Computed values

compound; space group; case; method; result
SnGe2SiO8; Imm2; biaxial ε∥ = -1.5%, (100) plane; DFT-PBEsol; "energy relative to the unstrained cell 8.767 meV/atom; mean in-plane stress, positive in tension -9.563 GPa"
HfZrCSe; R3m; +1.2% biaxial strain in the (0001) plane; WC; "energy relative to the unstrained cell 4.557 meV/atom; mean in-plane stress, positive in tension 3.727 GPa"
Hf2Ti7; Amm2; +3% uniaxial strain along [100]; PET-OMat-S (machine-learned potential); "energy relative to the unstrained cell 10.27 meV/atom; uniaxial stress, positive in tension 5.827 GPa"
MgZnO2 (magnesium zinc oxide); P4/mmm; biaxial ε∥ = -1.5%, (100) plane; rigid-ion Morse (force field); "energy relative to the unstrained cell 4.860 meV/atom; mean in-plane stress, positive in tension -5.704 GPa"
CoAg2Al intermetallic; P3m1; under uniaxial strain of -0.75% in the [11-20] direction; EAM (force field); "energy relative to the unstrained cell 0.357 meV/atom; uniaxial stress, positive in tension -0.989 GPa"
hcp cobalt metal; P63/mmc; under uniaxial strain of +1% in the [0001] direction; MACE-MPA-0 (machine-learned potential); "energy relative to the unstrained cell 1.153 meV/atom; uniaxial stress, positive in tension 3.404 GPa"
Ti6AlSiC4; P-6m2; under uniaxial strain of -1% in the [11-20] direction; PET-OMAD-S (machine-learned potential); "energy relative to the unstrained cell 1.089 meV/atom; uniaxial stress, positive in tension -2.894 GPa"
hexagonal boron nitride; -; ε = -2.4% along [0001], all other strain components zero; rev-vdW-DF2; "energy relative to the unstrained cell 0.854 meV/atom; uniaxial stress, positive in tension -1.003 GPa"
TiSTe; -; atomically thin sheet, strained +2% along both in-plane axes; DFT-r2SCAN; "energy relative to the unstrained cell 5.805 meV/atom; mean in-plane stress, positive in tension 1.532 N/m"
CsSnIBr2; P4/mmm; under uniaxial strain of -2% in the [110] direction; DFT (LDA); "energy relative to the unstrained cell 1.142 meV/atom; uniaxial stress, positive in tension -0.475 GPa"
alpha-trisilicon tetranitride; -; biaxial ε∥ = +2.4%, (0001) plane; PET-MAD-S 1.6+D3(BJ) (machine-learned potential); "energy relative to the unstrained cell 17.46 meV/atom; mean in-plane stress, positive in tension 11.03 GPa"
TaReMo2P4 (tantalum rhenium molybdenum phosphide); Pmm2; biaxial ε∥ = +2%, (001) plane; PET-MAD-S 1.6 (machine-learned potential); "energy relative to the unstrained cell 14.23 meV/atom; mean in-plane stress, positive in tension 7.684 GPa"
InGa2AlO6 (indium gallium aluminum oxide); R3; +2.4% equibiaxial strain in (0001), other strain components zero; SevenNet-0 (machine-learned potential); "energy relative to the unstrained cell 16.89 meV/atom; mean in-plane stress, positive in tension 10.19 GPa"
SnSi2Ge3; Imm2; under uniaxial strain of +1% in the [001] direction; DFT-PBEsol; "energy relative to the unstrained cell 0.634 meV/atom; uniaxial stress, positive in tension 0.910 GPa"
thortveitite-type YPS; -; ε = +3% along [001], all other strain components zero; DFT-r2SCAN; "energy relative to the unstrained cell 6.469 meV/atom; uniaxial stress, positive in tension 5.780 GPa"
δ-gallium monoselenide; -; biaxial ε∥ = +2.4%, (0001) plane; PBE+D3(BJ); "energy relative to the unstrained cell 9.191 meV/atom; mean in-plane stress, positive in tension 2.403 GPa"
In3GaPAs3; Pm; biaxial ε∥ = -1.2%, (100) plane; DFT-PBEsol; "energy relative to the unstrained cell 2.116 meV/atom; mean in-plane stress, positive in tension -1.065 GPa"
Li2O; Fm-3m; -2% biaxial strain in the (111) plane; DFT-PBE; "energy relative to the unstrained cell 3.356 meV/atom; mean in-plane stress, positive in tension -3.292 GPa"
SiGe; P3m1; biaxial ε∥ = +1.2%, (0001) plane; DFT-PBEsol; "energy relative to the unstrained cell 3.628 meV/atom; mean in-plane stress, positive in tension 2.227 GPa"
Hg3AsSe4I; -; sheet, +2% biaxial strain in its plane; DFT (LDA); "energy relative to the unstrained cell 4.241 meV/atom; mean in-plane stress, positive in tension 0.585 N/m"
Fe9PtPdNi intermetallic; Amm2; biaxial ε∥ = -3%, (100) plane; EAM (force field); "energy relative to the unstrained cell 6.026 meV/atom; mean in-plane stress, positive in tension -3.120 GPa"
Sn4Ge9Si3; P3m1; ε = +3% along [0001], all other strain components zero; PET-OMAD-S (machine-learned potential); "energy relative to the unstrained cell 8.017 meV/atom; uniaxial stress, positive in tension 3.344 GPa"
kochkarite (PbBi4Te7); P-3m1; +0.75% biaxial strain in the (0001) plane; GFN1-xTB (tight binding); "energy relative to the unstrained cell 0.525 meV/atom; mean in-plane stress, positive in tension 0.366 GPa"
InAlSb2 (indium aluminum antimonide); R3m; applied [1-100]–[0001] shear of +4.5%; PBEsol+D3; "energy relative to the unstrained cell 4.282 meV/atom; shear stress 0.949 GPa"
metallic silver; R-3m; under uniaxial strain of +3% in the [1-100] direction; PET-OMAD-S (machine-learned potential); "energy relative to the unstrained cell 4.205 meV/atom; uniaxial stress, positive in tension 2.503 GPa"
Si5GeSb8; Pm; +3% uniaxial strain along [100], other dimensions held; MACE-MPA-0 (machine-learned potential); "energy relative to the unstrained cell 2.756 meV/atom; uniaxial stress, positive in tension 0.869 GPa"
FeB-type titanium monoboride; -; biaxial ε∥ = -0.5%, (001) plane; PET-OMat-S (machine-learned potential); "energy relative to the unstrained cell 0.790 meV/atom; mean in-plane stress, positive in tension -2.404 GPa"
Mg2Zn3O5 (magnesium zinc oxide); Cm; biaxial ε∥ = +2.4%, (001) plane; rigid-ion Morse (force field); "energy relative to the unstrained cell 4.162 meV/atom; mean in-plane stress, positive in tension 2.228 GPa"
zinc blende ZnS; F-43m; biaxial ε∥ = -1%, (111) plane; Stillinger-Weber (force field); "energy relative to the unstrained cell 1.400 meV/atom; mean in-plane stress, positive in tension -1.175 GPa"
SrCu2Sb2 (strontium copper antimonide); P4/nmm; biaxial ε∥ = -0.5%, (001) plane; PET-OMAD-S (machine-learned potential); "energy relative to the unstrained cell 0.336 meV/atom; mean in-plane stress, positive in tension -0.507 GPa"
Co2Ir2NiCu3 intermetallic; P1; +1.6% equibiaxial strain in (001), other strain components zero; MACE-MPA-0 (machine-learned potential); "energy relative to the unstrained cell 8.666 meV/atom; mean in-plane stress, positive in tension 6.664 GPa"
HfZrSe2Te2; -; atomically thin sheet, strained +1.2% along both in-plane axes; DFT (LDA); "energy relative to the unstrained cell 1.804 meV/atom; mean in-plane stress, positive in tension 0.756 N/m"